SevenNet-l3i5 (machine-learned potential) run on ordered Sn₀.₃₁₂₅Ge₀.₃₇₅Si₀.₃₁₂₅ in P3m1, V(Ge)× (site 1 of 6), relative to the pure elements, supercell of 64 atoms finished: defect formation energy = 2.73 eV
DFT-r2SCAN run on CdGdCsSe₃ in Cmcm, V(Cd)×, relative to the pure elements, supercell of 36 atoms (remark: doubtful: the run may have ended in a false, metastable or unconverged electronic or spin state) finished: defect formation energy = 3.56 eV
r²SCAN+D3(BJ)-ATM run on WNb₅C₂N₄ in P3m1, V(Nb)× (site 4 of 5), relative to the pure elements, supercell of 48 atoms finished: defect formation energy = 4.21 eV
DFT-r2SCAN run on SnAgAu₆ in P6̄m2, Hᵢ×, relative to the pure elements, supercell of 24 atoms finished: defect formation energy = 0.91 eV
r²SCAN+D3(BJ)-ATM run on ThBaP₂O₈ in C2/c, V(O)× (site 3 of 4), relative to the pure elements, supercell of 48 atoms (remark: doubtful: the cell isn't fully relaxed) finished: defect formation energy = 5.06 eV
DFT-r2SCAN run on ZnNiPd₂Sc₄ in R3̄m, V(Pd)×, relative to the pure elements, supercell of 32 atoms finished: defect formation energy = 2.29 eV
DFT-PBEsol run on MoHfGe in P31m, V(Ge)× (next to 6 Hf and 3 Mo), relative to the pure elements, supercell of 27 atoms finished: defect formation energy = 3.49 eV
PBEsol+D3 run on SnCdKCs in Amm2, Kᵢ×, relative to the pure elements, supercell of 32 atoms (remark: doubtful: it includes the strain energy of another functional's geometry) finished: defect formation energy = 0.35 eV
DFT (LDA) run on GaCsSe₂ in C2, V(Cs)×, relative to the pure elements, supercell of 32 atoms (remark: doubtful: it includes the strain energy of another functional's geometry) finished: defect formation energy = 3.77 eV
DFT-HSE06 run on Al₂Pt₃Sc in P6₃/mmc, V(Sc)×, relative to the pure elements, supercell of 48 atoms (remark: doubtful: it includes the strain energy of another functional's geometry) finished: defect formation energy = 4.77 eV
DFT-PBEsol run on TaSe₂, Se(Ta)× in a sheet, supercell of 36 atoms, under selenium-rich conditions finished: defect formation energy = 0.80 eV
DFT (LDA) run on La2PTe in R3m, neutral Te-on-P antisite, 28-atom cell, from the pure elements (remark: doubtful: it includes the strain energy of another functional's geometry) finished: defect formation energy = -0.13 eV